First-principles data

According to r²SCAN, Al4CoCe in Pmma has a density of 4.85 g/cm³, a cohesive energy of 4.33 eV/atom and a states at Fermi level of 0.35 per eV per atom.